When Cu (fcc) sigma-3 (112)[11̄0] symmetric tilt grain boundary containing Cr (one segregated atom for every 0.63 nm² of boundary) is calculated with r2SCAN (remark: not checked against measurements), the E(solute at its as-cleaved free-surface site) − E(solute on a substitutional site in bulk Cu) is -0.09 eV.

We ran r²SCAN ΔSCF on r²SCAN+rVV10 geometries on an F atom (bonded to Cl, and to Ti of the surface; one of 2 alike) of intact adsorbed ClF3 on pristine (101) facet of anatase TiO₂ (surface coverage 0.86 nm⁻²) (remark: its lab check passed, but had no case like this; at best metastable, as a reacted form is lower; less sure, as electrons probably drifted into a level that the hole pulls down) and found that its F 1s binding energy (referenced to the vacuum level of the adsorbate-free surface, calibrated to one measured line) is 690.52 eV.

When the band of the bend of CH bonded to two C (mixed with the C-C stretch of CH bonded to two C; the highest in wavenumber of 7 such; one mode per cell) at the reacting site after the step Si-H* + CoCp2 → Si-C5H5* + CoH(C5H5) on H-terminated Si(100)-(2×1) (one H per dimer atom) (lateral cell size 1.2 nm²) is calculated with PBEsol (remark: the product may have lower forms), the harmonic frequency is 1369 cm⁻¹.

We ran PBEsol ΔSCF on r²SCAN+rVV10 geometries on a Hf atom (in C10H10ClHf; bonded to Cl and 10 C, and to O of the surface) of reacted HfCp2Cl2 (split into C10H10ClHf (on O) and Cl (on Zr)) on surface-hydroxylated m-ZrO₂(1̄11) (4.5 OH_br/nm²) (surface coverage 0.75 nm⁻²) (remark: its lab check passed, but had no case like this; its calibration, in a metal, may not carry over; other products may be lower; less sure for a transition metal in a compound) and found that its Hf 4f7/2 binding energy (referenced to the vacuum level of the adsorbate-free surface, calibrated to one measured line) is 21.28 eV.

We ran r²SCAN+rVV10 on the reaction F* + H* → HF(g) (recombinative desorption) at facing atoms of two dimer rows (Ge-F and Ge-H) on otherwise H-passivated Si(001)-(2 × 1) surface (periodic cell with a 2.36 nm² cross section) (remark: this method missed its lab check on barriers; a state with two lone dangling bonds may have a lower, spin-polarized form) and found that its activation energy E_a is 2.09 eV, its reverse barrier height measured from the adsorbed product state is 0.19 eV and its overall barrier height including desorption, max(E_j − E_i) over all states i and later states j is 2.10 eV.

When the band of the Mo-O stretch of O bonded to Mo (one mode per cell) at the reacting site after the step MoO2Cl* → MoO2* + Cl* (earlier: MoO2Cl2 dissociates at its bond to Cl) on bare Ru(0001) (1.0 nm² cell) is calculated with PBEsol (remark: such values missed their lab check in r2SCAN+rVV10; the product may have lower forms), the harmonic frequency is 951 cm⁻¹.

We ran r2SCAN on a Zn atom (neighbours O at 2.00, 2.08 and 2.19 Å; H at 1.69 Å; nearest metal Zn at 2.71 Å; 1.69 Å from the defect) at an O vacancy with one H 2.8 Å away (charge -1; as H on metal; the missing O was bonded to 1 Ga and 2 Zn; the metals nearest to the vacant site are Zn at 1.5 Å, Ga at 1.6 Å, Zn at 1.9 Å, Zn at 3.2 Å and Zn at 3.5 Å) in amorphous ternary oxide containing gallium and zinc in a mole ratio of 1 to 5 (remark: such values missed their lab check; a learned potential made the glass; metals trap two of the electrons, and in HSE06 such forms are almost never as stable as charge +1) and found that its ⁶⁷Zn quadrupole coupling C_Q (eQV_zz/h) is -17.9 MHz and its asymmetry parameter η of the electric field gradient tensor is 0.75.

When the reaction SiCl(CH3)3* → SiCl(CH3)2* + CH3* on Ni(111) is calculated with harmonic transition-state theory on RPBE//rev-vdW-DF2 (remark: a lower path, on which other bonds change too, may exist), the log10 of the site-normalized backward rate constant in s⁻¹ at unit coverages, 300 °C is -3.4 and the log10 of the reaction probability per incident gas molecule at 300 °C is -23.8.

We ran HSE06 on arsenic vacancy (V_As) in the vicinity of the HfO₂/GaAs(110) interface (7.1 Å into the GaAs from interface 1, the upper (110) face of GaAs against HfO2, at a site bonded to 4 Ga, Fermi level at the VBM of GaAs, against grey As) (remark: one site in one model; not checked against measurements) and found that its formation energy of the defect with charge q = +3 is 3.16 eV, its formation energy of the defect with charge q = +2 is 3.24 eV, its formation energy of the defect with charge q = +1 is 2.91 eV, its formation energy of the defect with charge q = 0 is 3.66 eV and its formation energy of the defect with charge q = -1 is 4.19 eV.

When a Ga atom (with a share of the trapped electrons; neighbours O at 1.85, 1.87 and 1.90 Å; nearest metal In at 2.80 Å; 1.52 Å from the defect) at an O vacancy with one H 2.1 Å away (charge -1; as H on metal; the missing O was bonded to 2 In and 1 Ga; the metals nearest to the vacant site are Ga at 1.5 Å, In at 1.7 Å, In at 2.3 Å, Ga at 3.8 Å and In at 3.9 Å) in amorphous In-Ga-Zn-O (In:Ga:Zn = 2:1:1) is calculated with LAK on r²SCAN geometries (remark: such values missed their lab check; a learned potential made the glass; metals trap two of the electrons, and in HSE06 such forms are almost never as stable as charge +1), the ⁷¹Ga QCC (C_Q) is -8.9 MHz and the asymmetry parameter η of the electric field gradient tensor is 0.53.

When a Zn atom (neighbours O at 1.89 and 1.89 Å; H at 1.60 Å; nearest metal Zn at 2.81 Å; 1.6 Å from the defect) at an O vacancy holding two H (charge 0; as two H on metals; the missing O was bonded to 2 In and 2 Zn; nearest metals Zn at 1.9 Å, In at 2.2 Å, In at 2.5 Å, Zn at 2.7 Å and Zn at 3.6 Å) in amorphous ternary oxide containing indium and zinc in a mole ratio of 1 to 5 is calculated with r2SCAN (remark: not checked against measurements; a learned potential made the glass; with the core hole its sign may differ), the Zn 1s BE shift (initial state only) vs. mean Zn BE of the defect-free film is 1.47 eV and the Zn 1s binding energy shift without final-state effects, relative to the same atom in the absence of the defect is 0.99 eV.

We ran PBEsol on the band of the antisymmetric deformation of CH3 bonded to C (2 modes per cell) at the reacting site after the step Ge-H* + Hf(NEtMe)4 → Ge-NEtMe* + HfH(NEtMe)3 on H-terminated Ge(100)-(2×1) (one H per dimer atom) (lateral cell size 1.3 nm²) (remark: not checked against measurements; the product may have lower forms) and found that its integrated IR absorption intensity per cell, polarised along the surface normal is 4.4 km/mol.

When C_O-Zr_Hf in monoclinic hafnium dioxide (charge -1, spin 1/2, on the O site with 4 Hf at a mean 2.20 Å, about C1 symmetry, nucleus: Hf with 6 O at 2.04 to 2.27 Å and 1 C at 2.27 Å, 2.27 Å from the atom with the most spin) is calculated with r²SCAN on HSE06 geometries (remark: this charge is never the stable one; the isotropic part lacks core polarization), the isotropic hyperfine coupling constant of ¹⁷⁷Hf is 117 MHz and the axial part (A∥ − A_iso)/2 of the ¹⁷⁷Hf hyperfine tensor is 16.2 MHz.

When Mo(NH₃)P(PF₃)* dissociation to MoP(PF₃)* + NH₃* on β-Mo₂N(001) (Mo/N termination) is calculated with r²SCAN+rVV10//rev-vdW-DF2 (remark: the same calculation in rev-vdW-DF2 missed its lab check), the activation barrier relative to the adsorbed reactant is 0.72 eV.

When an O atom (of a hydroxyl; neighbours In at 2.17 Å (which has 5 O), In at 2.33 Å (6 O), In at 2.34 Å (5 O); H at 0.970 Å; 0.97 Å from the defect) at interstitial H (charge +1; as a hydroxyl; nearest metals In at 2.5 Å, In at 2.5 Å, In at 2.6 Å, In at 2.7 Å and In at 3.5 Å) in amorphous ternary oxide containing indium and zinc in a mole ratio of 1 to 2 is calculated with r2SCAN (remark: such values missed their lab check; a learned potential made the glass; includes a lasting rearrangement of the glass), the ¹⁷O NMR quadrupolar coupling parameter C_Q is -5.25 MHz and the asymmetry parameter η of the electric field gradient tensor is 0.27.

We ran r²SCAN+rVV10 with PBEsol's Born charges and ε∞ on a perovskite BaZrO₃ supercell of 8 formula units with 1 Zr replaced by Sc and another 1 by Nb (lowest-energy ordering found, stress-free, C2/m symmetry, pseudocubic a ≤ b ≤ c, single-domain clamped crystal at 0 K) (remark: this method missed its lab check; its symmetry isn't settled) and found that its directionally averaged static relative permittivity ε_r is 62.5, its ε_a(0) is 68.9, its static permittivity ε_b is 68.9 and its ε_c(0) is 49.7.